Task: estimate the r2SCAN meta-GGA result for hexagonal AlN (P6₃mc, #186) (hexagonal wurtzite, shear plane (101̄1), shear direction [1̄21̄0], cell otherwise free to deform).
Answer: ΔV/V_0 at shear strain γ = 1.4% 0.0 %, ΔV/V_0 at shear strain γ = 3.5% 0.0 %, ΔV/V_0 at shear strain γ = 7% -0.1 %, ΔV/V_0 at shear strain γ = 10.5% -0.3 %, ΔV/V_0 at shear strain γ = 14% -0.6 % and ΔV/V_0 at shear strain γ = 17.5% -1.0 %

Task: estimate the r2SCAN meta-GGA result for a nitrogen atom occupying an oxygen lattice site next to a missing magnesium atom in B1 MgO (lowest-energy structure taken separately for each charge) (remark: not checked against measurements).
Answer: (1-/2-) level relative to the valence band maximum 1.55 eV, linear pressure coefficient of ε(-1/-2) − E_VBM 15 meV/GPa and pressure coefficient of the depth of the (-1/-2) charge transition level below the conduction band edge 46 meV/GPa

Task: estimate the optB88-vdW//rev-vdW-DF2 result for the reaction CH3NH2* → CH2NH2* + H* on Mo(111) (remark: the same calculation in rev-vdW-DF2 missed its lab check).
Answer: reaction barrier measured from the adsorbed reactant 0.82 eV and TS energy vs. gas-phase reactant -0.46 eV

Q: What does ωB97M-V/SMD//B3LYP-D4 give for the aqueous reaction CH3C(O)OOH + SiH2(OH)(SnH3) → CH3COOH + SiH2(OH)(OSnH3) (undissociated molecules at 1 mol/L in pure water, no explicit solvent) (remark: checked against only a few measurements)?
A: The reaction free energy at 25 °C is -461.5 kJ/mol and the electronic reaction energy is -468.3 kJ/mol.

Task: estimate the r2SCAN meta-GGA result for polar orthorhombic (Pca21) ZrO2 ((011) film at +2% biaxial strain, single domain, axis 1 the long one and 3 along the polarization as counted from fluorite) (remark: not checked against measurements).
Answer: stress-form piezoelectric constant (e33) -1.80 C/m², stress-form piezoelectric constant (e31) -3.40 C/m², stress-form piezoelectric constant (e32) -2.38 C/m², stress-form piezoelectric constant (e15) -0.61 C/m² and stress-form piezoelectric constant (e24) 0.65 C/m²

Q: What does DFT (PBEsol) give for the asymmetric 27.8° grain boundary (2 -8 7)/(-10 4 1) (Σ13) in L12 Al3Lu (remark: not checked against measurements; a lower structure may exist)?
A: The excess energy of the grain boundary per unit area is 1.01 J/m².

Task: estimate the r2SCAN+rVV10//rev-vdW-DF2 result for the reaction 3/2 NiSi2(s) + NiCl2(g) → 5/2 NiSi(s) + 1/2 SiCl4(g) (remark: this method missed its lab check, putting depositions too far uphill).
Answer: reaction energy (electronic) -3.46 eV, Gibbs free energy of reaction at 200 °C and 1 bar partial pressure of each gas -2.91 eV, Gibbs free energy of reaction at 300 °C and 1 bar partial pressure of each gas -2.80 eV and Gibbs free energy of reaction at 400 °C and 1 bar partial pressure of each gas -2.69 eV

Q: What does r2SCAN on r2SCAN+rVV10 geometries give for a surface Ru atom (bonded to H and 9 Ru; level with the adsorbate-free surface's top heavy atom; one of 3 alike) beside the adsorbed product of the step aniline → NHPh* + H* (aniline dissociates at a bond to H) on bare (0001)-oriented ruthenium surface (surface coverage 0.99 nm⁻²) (remark: the product may have lower forms)?
A: The ground-state q_Bader(Ru) is 0.02 e, the Bader charge on Ru in the core-hole state, including the charge of the hole is -0.27 e and the range of initial-state Ru 3d5/2 core-level shifts among like atoms (max − min) is 0.09 eV.

Task: estimate the rev-vdW-DF2 result for atomic F on the Al-terminated γ-TiAl(110) surface (indices of the four-atom cell, 1.5 F atoms/nm², most stable site) (remark: this method missed its lab check on pure metals).
Answer: adsorption energy (F taken from gaseous HF minus ½ H2, negative if exothermic) -1.57 eV

Task: estimate the r2SCAN meta-GGA result for a Ga atom (bonded to 4 O; 3.93 Å from the defect) at interstitial H (charge -1; as a hydroxyl; nearest metals Zn at 2.3 Å, Zn at 2.4 Å, Ga at 2.5 Å, In at 2.7 Å and In at 3.0 Å) in amorphous phase of In-Ga-Zn-O with 1:2:1 cation stoichiometry (remark: such values missed their lab check; a learned potential made the glass; metals trap two of the electrons, and in HSE06 such forms are almost never as stable as charge +1).
Answer: ⁷¹Ga quadrupole coupling C_Q (eQV_zz/h) 6.3 MHz and electric field gradient asymmetry parameter 0.45

Task: estimate the RPBE//rev-vdW-DF2 result for the reaction Ru(Me-amd)* → Ru(CH3NC(CH3)NCH2)* + H* on Ru/Si-terminated CsCl-type RuSi(110) (Me-amd: N,N'-dimethylacetamidinate) (remark: this method puts whole depositions too far uphill).
Answer: ΔE_r (each adsorbed species calculated separately) 0.48 eV

Q: What does harmonic transition-state theory on optB88-vdW//rev-vdW-DF2 give for the reaction Rh(acac)(CO)2* → Rh(CO)2* + acac* on Rh(111) precovered with 23.5 B per nm² (1.57 nm² cell, acac: acetylacetonate) (remark: the same calculation in rev-vdW-DF2 missed its lab check on clean surfaces' barriers; the layer has a lower arrangement that the search missed; the saddle has no imaginary mode on a rigid slab; the surface itself rearranges; the search may have missed a lower arrangement of the layer; may be too fast, as any rise to the separated fragments isn't counted)?
A: The log10 of the reactive sticking probability at 300 °C is 0.0.